Crystal, Case, Theory, Remark, Result
amorphous InGaZnO_x (In/Ga/Zn molar ratio 10/1/1), "In atom (with a share of the trapped electrons; neighbours O at 2.17, 2.30, 2.33 and 2.58 Å; nearest metal In at 3.02 Å; 1.56 Å from the defect) at an O vacancy holding one H (charge -1; as H on metal; the missing O was bonded to 2 In and 1 Ga; nearest metals In at 1.6 Å, In at 2.1 Å, Ga at 2.4 Å, Zn at 3.6 Å and In at 3.9 Å)", DFT-r2SCAN, "a learned potential made the glass; it may ionize in a larger cell; metals trap two of the electrons, and in HSE06 such forms are almost never as stable as charge +1", sphere-projected s population difference for the same atom (defective minus defect-free) 0.22
CF3COOH adsorbed on bare monoclinic ZrO2(-111), "coverage 0.75 per nm², intact", HSE06-D3//r2SCAN+rVV10, "not checked against measurements; at best metastable, as a reacted form is lower in r2SCAN+rVV10; a bond of the surface opens", "electronic adsorption energy ΔE_ads, exothermic negative -2.28 eV"